Simulation summary

Crystal; Symmetry; Case; Theory; Remark; Result
reactant complex (RC) for the ligand-exchange reaction WHBr4 + BH3 → WH2Br3 + BH2Br in the gas phase; -; total electron spin 1/2; ωB97X-V; -; "length of the additional W-B bond between the two reactants 2.39 Å; Mayer bond order (MBO) of the additional W–B bond linking the reactants 0.50; length of the additional H-B bond between the two reactants 1.32 Å; Mayer bond order (MBO) of the additional H–B bond linking the reactants 0.49; Hirshfeld charge of the first reactant fragment 0.13 e; net spin population (α − β) on the first reactant moiety 0.98"
a free-standing (001) film of 6 cation layers cut from polar orthorhombic (Pca21) ZrO2; -; polar axis c, 1×2 cell, with 2 × (OH⁻ added on the positive face and H⁺ added on the negative face), doped with 2 Y for Zr and 1 O vacancy per 53 Å² cell, dopants in the outermost cation layer at the polarization's negative face; one-shot HSE06 on r2SCAN+rVV10 orbitals and geometries; "not checked against measurements; includes a lasting rearrangement of the host; sensitive to the arrangement of H; the k-mesh can miss a band edge"; "ionisation energy of the positively polarised face 7.40 eV; VBM depth below the vacuum level of the negative polar face 7.29 eV; depth of the conduction band minimum below the vacuum level of the positive polar face 2.21 eV; P− surface electron affinity 2.10 eV; computed Eg (counting any surface states) 5.2 eV"
amorphous Ga-Zn oxide (Ga:Zn = 1:5); -; "Ga atom (with a share of the trapped electrons; neighbours O at 1.85, 1.93 and 1.96 Å; nearest metal Ga at 2.58 Å; 1.58 Å from the defect) at an O vacancy holding one H (charge -1; as H on metal; the missing O was bonded to 2 Ga and 1 Zn; nearest metals Ga at 1.4 Å, Ga at 1.6 Å, Zn at 1.7 Å, Zn at 3.2 Å and Zn at 3.3 Å)"; HSE06 on r2SCAN geometries; "such values missed their lab check; a learned potential made the glass; it may ionize in a larger cell; metals trap two of the electrons, and in HSE06 such forms are almost never as stable as charge +1"; "NQCC C_Q for Ga-71 -29.7 MHz; EFG asymmetry parameter η 0.34"
intermediate in the insertion WO2Cl2(g) + GeH2(g) → WO2(GeH2Cl)Cl(g); -; 2S+1 = 1, both reactant-side and product-side bonds present; ωB97X-D3(BJ); -; "entropy relative to the separated reactants at 298 K and 1 bar -157.1 J/(mol K); Hirshfeld charge of the first reactant fragment -0.22 e"
chlorinated m-HfO2(-111) with 9.2 Cl/nm²; -; ligand transfer Cl* + Hdmae → dmae* + HCl (dmae = 2-dimethylaminoethoxide), which hands dmae to a top Hf atom (originally bonded to 4 O and 3 Cl), 1.31 nm² surface cell; transition-state theory on ωB97M-V//r2SCAN+rVV10; "r2SCAN+rVV10 missed its lab check on barriers; a lower path may exist; includes the strain of a crowded layer"; "log10 of the rate per vacant site in s⁻¹ for barrier crossing from the gas phase, 1 Torr and 150 °C -8.8; log10 of the rate per vacant site in s⁻¹ for barrier crossing from the gas phase, 1 Torr and 250 °C -7.2; log10 of the rate per vacant site in s⁻¹ for barrier crossing from the gas phase, 1 Torr and 350 °C -6.1; log10(k/s⁻¹) from the adsorbed state at 150 °C -4.2; log10(k/s⁻¹) from the adsorbed state at 250 °C -0.9; log10(k/s⁻¹) from the adsorbed state at 350 °C 1.4"
vacant O site in amorphous Ga–Sn–Zn oxide (Ga:Sn:Zn = 1:2:4); -; averaged over 3 O sites, each coordinated by 1 Ga, 1 Sn and 2 Zn; DFT-HSE06; "a learned potential made the glass; probably too shallow; leaves out levels buried in the valence band; some of its traps are shallow in r2SCAN, and may ionise in a larger cell"; occupied Kohn-Sham defect level with respect to the conduction band edge, charge 0 -1.20 eV
amorphous Si3N4 with 4.3 NH2 and 4.3 NH per nm²; -; "band of the rock of NH2 bonded to Si (the higher in wavenumber of 2 such; one mode per cell) at the reacting site before the step N-H* + SiMe3(NMe2) → N-SiMe3* + HNMe2, 1.2 nm² cell"; rev-vdW-DF2; "such values missed their lab check in r2SCAN+rVV10; one small patch, and a learned potential made the glass"; harmonic frequency ω 926 cm⁻¹
one additional Cl atom incorporated in an amorphous Ti42Si8N50 matrix; -; ensemble average over cells, no zero-point contribution; PBEsol on rescaled r2SCAN geometries; "not checked against measurements; a most stable site has a host atom moved to another place, and a lower one may have been missed; the glass itself settled at a site, which makes this unsure; a site's energy may be too low, if the glass itself settled; a learned potential made the glass"; dissolution energy per atom from gaseous Cl2 at the most stable site -2.14 eV
surface reaction SiHCl3* → SiHCl2* + Cl* on silicon-terminated tetragonal MoSi2(112) precovered with 2.4 (CH3)3CN/nm²; -; surface cell area 1.65 nm²; harmonic transition-state theory on optB88-vdW//rev-vdW-DF2; "the same calculation in rev-vdW-DF2 missed its lab check on clean surfaces' barriers; the barrier may be too low, as DFT didn't follow the whole path"; "decadic logarithm of the forward rate coefficient in s⁻¹ at 200 °C -4.7; decadic logarithm of the forward rate coefficient in s⁻¹ at 300 °C -1.8; decadic logarithm of the forward rate coefficient in s⁻¹ at 400 °C 0.2; log10 of the reactive sticking coefficient at 300 °C, neglecting site blocking by the layer -13.6"
a-InZnO (In:Zn = 5:1); -; "In atom (bonded to 6 O; 3.99 Å from the defect) at interstitial H (charge -1; as H on metal; nearest metals In at 1.8 Å, In at 1.9 Å, In at 3.0 Å, In at 3.5 Å and Zn at 3.6 Å)"; DFT-r2SCAN; "not checked against measurements; a learned potential made the glass; usually not the lowest form at this charge; without the cell's charged background, about 0.2 eV higher per unit of positive charge; with the core hole its sign may differ"; "initial-state indium 1s core-electron binding energy minus its mean value in the film without defects 0.15 eV; change in the atom's initial-state In 1s binding energy on introducing the defect 0.06 eV"
α-quartz SiO2; -; Al_Si–Hf_Si pair, charge 0, spin 1/2, about C1 symmetry, nucleus: Al with 4 O at 1.68 to 1.79 Å, part of the defect, 1.79 Å from the atom with the most spin; DFT-HSE06; HSE06, which gave the structure, may spread the hole too far; "²⁷Al nuclear quadrupole coupling constant (NQCC) 14.7 MHz; EFG asymmetry parameter η 0.63; integrated spin magnetization in the atom's Voronoi volume -0.012 electrons; s-projected spin magnetization within the atom's PAW sphere -0.003 electrons; Np↑ − Np↓ in the atom's PAW sphere -0.007 electrons; Nd↑ − Nd↓ in the atom's PAW sphere -0.003 electrons"
alpha-Al2O3; R-3c; As_Al center, net spin moment: 1 μB for charge -3, 0 μB for charge -4, metastable defect configuration for charge -3; HISS; "one charge is never the lowest (negative U); an unsure charge correction; the carrier changes its orbital on the way; such barriers missed their lab check, and real ones can be far lower"; "classical e⁻ capture barrier (CCD curve crossing, q_initial = -3) 0.00 eV; Eb (Marcus), electron capture, q = -3 0.01 eV"
a single Co adatom on two layers of pseudomorphic Cu on Ir(111); -; -; RPBE; "not checked against measurements; the added element's arrangement is assumed"; "adatom migration barrier for hopping in the most favorable direction 0.037 eV; energy barrier for the exchange mechanism with a surface atom 0.445 eV"
Si transport along the (10-12)/[1-210] symmetric tilt grain boundary in hexagonal close-packed Ru; -; -; DFT-r2SCAN; this method missed its lab check; "Si–V pair migration energy along [1-210] (Ru sites) 2.22 eV; Si–V pair migration energy along [10-1-1] (Ru sites) 2.79 eV; Si interstitial(cy) migration barrier along [1-210] 0.82 eV"
a single Au adatom on Ag(111) under 1.5% of biaxial compression; -; -; transition-state theory on r2SCAN+rVV10; "not checked against measurements; only a scale, as the barrier is under 3 kT"; "surface-diffusion hop rate per path, lowest-barrier direction, 25 °C 7.5e+10 s⁻¹; surface-diffusion hop rate per path, lowest-barrier direction, 100 °C 1.3e+11 s⁻¹; surface-diffusion hop rate per path, lowest-barrier direction, 250 °C 2.4e+11 s⁻¹; surface-diffusion hop rate per path, lowest-barrier direction, 400 °C 3.4e+11 s⁻¹"
a-InGaO (In:Ga = 1:2); -; "O atom (bonded to 3 Ga; 3.46 Å from the defect) at interstitial H (charge +1; as a hydroxyl; nearest metals Ga at 2.3 Å, In at 2.7 Å, Ga at 3.1 Å, In at 3.3 Å and Ga at 3.3 Å)"; LAK on r2SCAN geometries; "such values missed their lab check; a learned potential made the glass"; C_Q (e²qQ/h) of ¹⁷O 4.96 MHz
the reaction NiH(tmeda)Cl* → Ni(tmeda)Cl* + H* on Al-terminated Ni2Al3(10-11); -; tmeda: tetramethylethylenediamine; rev-vdW-DF2; this method missed its lab check; activation energy from the adsorbed reactant 0.51 eV
Mn_5/c-TaN(100) (clean surface, distorted cubic substrate); -; most stable configuration found, no reaction with the surface; r2SCAN+rVV10; "this method missed its lab check; rests on an intact structure that is metastable against reacting with the surface; the slab's magnetism may be an artefact; a soft, vacancy-free slab, unlike the real crystal"; average adatom–adatom binding energy per atom of the cluster, isolated-adatom reference (positive = attractive) 0.61 eV
clean 2×1 Si(001) with all top-layer sites occupied by phosphorus; -; neutral S atom on Si's site, 2.36 nm² surface cell; r2SCAN+rVV10; the dopant has lost some of that site's bonds; average S–host bond length, fourth atomic layer, between dimer rows 2.23 Å
zinc-blende Si0.5Ge0.5; -; Cu_Si center, chemically ordered alloy, total spin moment of 1 μ_B in the 0 charge state and 0 μ_B in the -1 charge state; HISS; "the spin is unsure; a lower electronic state was found; the carrier changes its orbital on the way; from an extrapolated curve; such barriers missed their lab check, and real ones can be far lower"; classical hole capture barrier at charge -1 from the configuration coordinate diagram 0.30 eV
a-InGaZnO4 (cooling rate 3 K/ps); -; In atom (bonded to 5 O at 2.03 to 2.28 Å), pristine, quenched model 6; LAK on r2SCAN geometries; "such values missed their lab check, which had only other elements; a learned potential made the glass"; QCC C_Q for In-115 58 MHz
amorphous In-Ga-Zn oxide (In:Ga:Zn = 2:3:1); -; "O atom (bonded to 3 In and 1 Zn; 3.15 Å from the defect) at an O vacancy holding one H (charge +1; as H on metal; the missing O was bonded to 2 In and 2 Ga; nearest metals In at 2.1 Å, Ga at 2.2 Å, Ga at 2.4 Å, In at 2.5 Å and Zn at 2.9 Å)"; DFT-r2SCAN; "such values missed their lab check; a learned potential made the glass"; "C_Q (e²qQ/h) of ¹⁷O -2.74 MHz; EFG asymmetry parameter η 0.85"
a-InZnO (In:Zn = 1:5); -; "O atom (neighbours Zn at 1.89 Å (which has 3 O), Zn at 1.95 Å (4 O), Zn at 1.98 Å (4 O), Zn at 2.03 Å (4 O); 3.03 Å from the defect) at an O vacancy with one H 2.6 Å away (charge +1; as H on metal; the missing O was bonded to 1 In and 3 Zn; the metals nearest to the vacant site are Zn at 2.4 Å, Zn at 2.6 Å, Zn at 2.7 Å, In at 2.9 Å and Zn at 3.1 Å)"; HSE06 ΔSCF on r2SCAN geometries; "not checked against measurements; a learned potential made the glass; includes a lasting rearrangement of the glass; without the cell's charged background, about 0.2 eV higher per unit of positive charge"; ΔEB(O 1s) with respect to the pristine-film O average 0.59 eV
gas-phase abstraction Cu(P(CH3)3)(acac) + OH → Cu(CH3C(O)CHC(CH2)O)(P(CH3)3) + H2O; -; acac: acetylacetonate; ωB97X-D3(BJ); -; "Hirshfeld charge of Cu in the first product 0.28 e; O-H bond length in the second product (bond formed by the reaction) 0.96 Å; MBO of the newly formed O–H bond in product 2 1.00; charge on the oxygen centre in the second product by Hirshfeld partitioning -0.33 e"
bixbyite In2O3; Ia-3; Mg on In's site next to W on In's site, charge +2, on the In site with 6 O at 2.18 Å and the In site with 6 O at 2.13 to 2.23 Å, atom: W with 6 O at 1.85 to 2.11 Å, part of the defect; PBEsol ΔSCF on r2SCAN geometries; such values missed their lab check, which had only other elements; W 4f core-level shift with respect to W_In in the +3 charge state -0.37 eV
Mn substituting for Ni at the Σ9 (221)[1-10] symmetric tilt grain boundary in CsCl-type NiAl; -; substituting on the most open Ni site, one solute atom per 0.74 nm²; DFT-r2SCAN; not checked against measurements; segregation energy E_seg (zero: solute substituting in bulk NiAl, negative: bound) -0.28 eV
amorphous InGaZnO_x (In/Ga/Zn molar ratio 1/1/4); -; "O atom (bonded to 4 Zn; 2.71 Å from the defect) at an O vacancy holding one H (charge -1; as H on metal; the missing O was bonded to 2 Ga and 2 Zn; nearest metals Zn at 1.3 Å, Ga at 1.9 Å, Ga at 2.4 Å, Zn at 2.5 Å and Zn at 2.9 Å)"; LAK on r2SCAN geometries; "such values missed their lab check; a learned potential made the glass; metals trap two of the electrons, and in HSE06 such forms are almost never as stable as charge +1"; C_Q (e²qQ/h) of ¹⁷O 2.26 MHz
sphalerite (ZnS); -; Ar_i center; DFT-r2SCAN; -; "net atomic charge of Ar from Bader analysis, defect charge state +2 -0.03 e; net atomic charge of Ar from Bader analysis, defect charge state 0 -0.10 e"
pristine TiN(100); -; ordered monolayer of the thiol C12H23F3S (R-SH → RS* + ½ H2, R = 12,12,12-trifluorododecyl), areal density 3.2 nm⁻², 2-molecule supercell; BEEF-vdW on rev-vdW-DF2 geometries; not checked against measurements; "per-molecule reaction energy ΔEr (from the uncoated surface and gaseous reactant, ΔEr < 0 favorable) -1.68 eV; bare-surface work function Φ0 3.14 eV"
Si–O bond cleavage in Si(OSiH3)(OH)F-OSiH3 (a cluster model of SiO2) by aqueous F⁻ in the presence of NH4⁺; -; explicit solvation by 3 extra waters, 1 molar etchant in preassociated form, associative channel; ωB97M-V/SMD//B3LYP-D4; this method missed its lab check; "gas-phase electronic contribution to ΔG‡ at 25 °C 45.1 kJ/mol; solvation part of ΔG_act (continuum model, T = 25 °C) 31.3 kJ/mol; zero-point vibrational energy (ZPVE) contribution to the Gibbs energy of activation at 25 °C -11.4 kJ/mol; thermal enthalpy contribution to the Gibbs free energy of activation at 25 °C -0.2 kJ/mol; −TΔ‡S (25 °C) -1.0 kJ/mol"
a-InZnO (In:Zn = 1:2); -; "H atom (neighbours Zn at 1.60 Å (which has 3 O), Zn at 1.69 Å (4 O); nearest O at 2.73 and 2.84 Å) at interstitial H (charge -1; as H on metal; nearest metals Zn at 1.6 Å, Zn at 1.7 Å, Zn at 3.2 Å, Zn at 3.2 Å and Zn at 3.2 Å)"; LAK on r2SCAN geometries; "such values missed their lab check, which had only other elements; a learned potential made the glass; usually not the lowest form at this charge; the sign means little, as η is near 1"; "²H NMR quadrupolar coupling parameter C_Q 0.053 MHz; EFG asymmetry parameter η 0.91"
SiCl4 on Si-terminated PtSi(011) (cell axes b < a < c) pre-covered with 5.7 Cl/nm²; -; surface cell area 1.58 nm²; rev-vdW-DF2; the surface itself rearranges; "q_ads (Bader) 0.00 e; adsorption-induced work function shift Δφ 0.01 eV; wavenumber of the stiffest harmonic adsorbate mode 592 cm⁻¹"